Calculated properties

We ran PBEsol on a neutral sulfur-on-selenium antisite (site 2 of 2) in monoclinic ordered SnS1.25Se0.75 (Cm, monoclinic) (24-atom supercell) and found that its mean outward shift of the defect site's first shell of neighbours is -0.012 Å and its largest shift of a host atom is 0.025 Å.
We ran PBE+D3 on rhombohedral InAlO3 (R3c, rhombohedral) and found that its calculated smallest direct gap is 2.260 eV.
When La2YAl3O9 (P-3m1) is calculated with PBE (remark: doubtful: the cell and its end members may not have kept one structure), the energy of mixing from LaAlO3 and YAlO3 in the Pm-3m structure is 4.276 meV/atom.
When orthorhombic Lu2Sc3N5 (Immm, orthorhombic) is calculated with PBE, the volume is 12.2 Å³/atom.
When WGeSi (P4/mmm) is calculated with PBEsol, the volume is 14.1 Å³/atom.
We ran LDA on monoclinic Mo3SeS5 (Cm, monoclinic) and found that its volume is 17.3 Å³/atom.
When phosphorus at the silicon position (next to 2 Ge and 2 Si) in tetragonal ordered Si0.5Ge0.5 (I-4m2, tetragonal) (1 in every 15 substituted) is calculated with PBEsol, the substitution energy is 0.38 eV.
When a (110)-oriented surface of tetragonal W2MoSi6 (I4/mmm, tetragonal) (4.5 Å thick layer) is calculated with PBEsol, the work function is 4.49 eV.